DFT results

compound & symmetry & system & functional & remark & result \\
\hline
beta-Ga$_{2}$O$_{3}$ & - & native oxygen interstitial, charge +1, spin 1/2, about C1 symmetry, nucleus: O with 1 O at 1.31 Å and 1 Ga at 2.00 Å, part of the defect and with the most spin & DD-PBE0 on HSE06 geometries & - & ¹⁷O A$_{iso}$ -48.1 MHz; electron–nuclear dipolar coupling constant T for ¹⁷O (A∥ = A$_{iso}$ + 2T) -92.7 MHz; C$_{Q}$(¹⁷O) 14.8 MHz; atomic spin population (Voronoi partitioning) 0.513 electrons \\
methylated amorphous SiO$_{2}$ with 2.8 Si-CH$_{3}$/nm² and 1.4 OH/nm² (model of SiOCH) & - & reaction O-H* + CoCp2 → O-Co(C5H5)* + CpH (CoCp2 = bis(cyclopentadienyl)cobalt) at a full inhibitor layer of bis(dimethylamino)dimethylsilane (bound by SiMe2(NMe2)2 + H* → SiC4H12N* + C2H7N; 0.7 per nm²), 1.45 nm² cell, gas at 10 Pa & transition-state theory on rev-vdW-DF2//r2SCAN+rVV10 & not checked against measurements; from a constrained structure, not a true saddle; one patch of a glass that a learned potential made; the slab may have a lower form; with estimated vibrations & log10 of the net rate per site in s⁻¹ at 150 °C, ignoring competing reactions -15.2; log10 of the net rate per site in s⁻¹ at 250 °C, ignoring competing reactions -12.3; log10 of the net rate per site in s⁻¹ at 350 °C, ignoring competing reactions -10.4 \\
Si0.5Ge0.5(100)-(2×1), with one Cl on each dimer atom & - & etch step (*Ge)(*GeCl)(*Si)SiCl → the surface without it + SiCl2(g) (SiCl2 leaving, with its neighbour's Cl), 1.22 nm² cell & r2SCAN+rVV10 & this method missed its lab check on desorption; for the first to leave a perfect terrace; one random arrangement of the alloy; other bonds change too & reaction energy including product desorption 4.35 eV \\
hydroxylated ($\bar{1}$11) surface of monoclinic HfO$_{2}$, bearing 2.3 terminal and 2.3 bridging OH groups per square nanometre & - & reaction O-H* + GaEt3 → O-GaEt2* + C2H6 (first ligand exchange), 1.31 nm² cell & rev-vdW-DF2//r2SCAN+rVV10 & r2SCAN+rVV10 missed its lab check on barriers; a higher saddle may lie on the way; other bonds change too & E$_{a}$ (relative to the adsorbed state) 0.69 eV; relative energy of the transition state (zero = separated reactants) -0.55 eV; ΔE‡_rev (adsorbed products) 0.95 eV \\
CH$_{3}$CH$_{2}$CH(ads) → CH$_{3}$CH$_{2}$C(ads) + H(ads) on the Mo(321) surface & - & - & RPBE//rev-vdW-DF2 & - & intrinsic activation energy of the surface step, from the adsorbed reactant 0.44 eV \\
CH$_{3}$N(C)CH$_{2}$CH$_{2}$N(C)CH$_{2}$/CoAl(110) with mixed Al/Co termination & - & - & r2SCAN+rVV10//rev-vdW-DF2 & the same calculation in rev-vdW-DF2 missed its lab check; the slab's lower magnetic state isn't used & E$_{f}$ [CH$_{4}$(g)/NH$_{3}$(g)/H$_{2}$(g) reference] 6.85 eV \\
low-density a-InGaZnO$_{4}$ model with ρ = 5.53 g·cm⁻³ & - & O atom (neighbours Ga at 1.88 Å (which has 3 O), Ga at 1.89 Å (4 O), In at 2.20 Å (5 O); 2.45 Å from the defect) at an O vacancy (charge +1; the missing O was bonded to 2 In and 2 Ga; nearest metals Ga at 1.9 Å, In at 2.1 Å, Ga at 2.5 Å, In at 2.6 Å and Ga at 3.4 Å) & r2SCAN & not checked against measurements; a learned potential made the glass; this form is never the stable one in HSE06 & Fermi contact coupling A$_{iso}$ of ¹⁷O -46.1 MHz; principal value of A(¹⁷O) with the smallest magnitude -36.8 MHz; principal ¹⁷O hyperfine coupling constant of intermediate magnitude -36.9 MHz; ¹⁷O hyperfine tensor eigenvalue of greatest magnitude -64.6 MHz \\
tetragonal (P42/nmc) HfO2 with Sr on 9.38% of the cation sites and compensating vacancies on 4.69% of the O sites & - & stress-free, one quasi-random Hf29Sr3O61 cell & HSE06 on r2SCAN+rVV10 geometries & not checked against measurements; the polar phase is strongly distorted; the tetragonal cell is distorted, and is tetragonal only on average & shift of the highest occupied level from its position in the polar Pca2_1 phase, using anion alignment -0.21 eV; conduction-band offset relative to the polar Pca21 phase (anion-aligned) 0.21 eV \\
B1 LuS & - & (110) top surface, current along [1-10], single crystal with fully diffuse surfaces & r2SCAN + a Boltzmann size-effect model & not checked against measurements; its bulk resistivity comes from a calculation that missed its lab check; the phonons aren't converged & ρ(295 K) of a square wire, w = h = 5 nm 44.7 μΩ·cm; ρ(295 K) of a square wire, w = h = 10 nm 34.8 μΩ·cm; ρ(295 K) of a square wire, w = h = 20 nm 30.2 μΩ·cm \\
a regular Si-Si bond near the interface of SiO2 on Si(110) (model 2) & - & 1.9 Å into the Si from interface 2, at a site bonded to 1 O + 3 Si, Fermi level at the VBM of Si & r2SCAN & one site in one model; not checked against measurements & ΔE$_{f}$ for charge 0 relative to the neutral site as built 0.00 eV \\
HfN & Fm$\bar{3}$m & dissolved Na, rich limits set by the pure elements or spontaneous vacancies, ignoring other compounds & r2SCAN & not checked against measurements & activation energy for interstitial diffusion at equilibrium under Hf-rich conditions, referenced to the most stable site 10.36 eV; activation energy for interstitial diffusion at equilibrium under N-rich conditions, referenced to the most stable site 11.24 eV \\
wurtzite BeO & P6$_{3}$mc & magnesium incorporated on the beryllium sublattice, with the pure elements as reservoirs & rev-vdW-DF2 with HSE06 band edges & not converged with the cell's size; not checked against measurements & defect formation energy E^f for a mid-gap Fermi level 1.56 eV; ground-state defect charge for E$_{F}$ − E$_{V}$ = E$_{g}$/2 0.00 e \\
Si4O5N2 on Si(001) & - & Si dangling bond (backed by three Si, a model of the Pb1 centre) (charge 0; spin moment 1 μB; 1.1 Å into the Si from the interface; nearest its centre are Si at 0.0 Å, Si at 2.3 Å and Si at 2.3 Å) in a stack & PBEsol on HSE06 geometries & atoms' shifts narrowly missed their lab check; one small model of the interface & defect-induced Si 2p core-level binding-energy shift without final-state effects, for an individual atom 0.0 Å from the defect centre 0.24 eV; defect-induced initial-state Si 2p binding-energy shift for one atom 2.3 Å from the defect center (lower-valued of 2 site types at that distance) 0.00 eV; defect-induced Si 2p BE shift without final-state effects (mean of 2 atoms 2.3 Å from the defect center, higher signed value of the 2 site types there) 0.06 eV; defect-induced O 1s core-level binding-energy shift without final-state effects, for an individual atom 3.0 Å from the defect centre 0.07 eV; defect-induced ΔE$_{B}$(O 1s) (initial state, averaged over 2 atoms 3.3 Å from the defect center) -0.01 eV; defect-induced O 1s core-level binding-energy shift without final-state effects, for an individual atom 3.4 Å from the defect centre 0.00 eV \\
In$_{2}$O$_{3}$ in the amorphous state & - & In atom (bonded to 4 O at 2.04 to 2.14 Å), defect-free, quenched sample 3 & r2SCAN & such values missed their lab check, which had only other elements; a learned potential made the glass & ¹¹⁵In NQCC (C_Q) -207 MHz; asymmetry parameter of the nuclear quadrupole interaction 0.61 \\
oxidation of the Si–Si bond in the silicon cluster model Si(SiH$_{3}$)(OH)F–SiH$_{3}$ by aqueous peracetic acid & - & 3 further explicit waters, etchant at 1 mol/L, multistep oxidation & PBE0-D3(BJ)/SMD//B3LYP-D4 & this method missed its lab check; the change with temperature is unreliable & log₁₀(k$_{TST}$/s⁻¹) per bond (80 °C, [etchant] = 1 M) 3.7 \\
gas-to-solid reaction forming one MoSi$_{2}$(s) from Mo(PF$_{3}$)$_{6}$(g) and 2 SiH$_{3}$CH$_{3}$(g), with 6 PF$_{3}$(g), 2 H$_{2}$(g) and 2 CH$_{4}$(g) as by-products & - & - & r2SCAN+rVV10//rev-vdW-DF2 & this method missed its lab check, putting depositions too far uphill & electronic reaction energy ΔE$_{r}$ 2.01 eV; reaction free energy ΔG(T = 200 °C, p$_{i}$ = 1 bar for each gas) -3.19 eV; reaction free energy ΔG(T = 300 °C, p$_{i}$ = 1 bar for each gas) -4.18 eV; reaction free energy ΔG(T = 400 °C, p$_{i}$ = 1 bar for each gas) -5.16 eV \\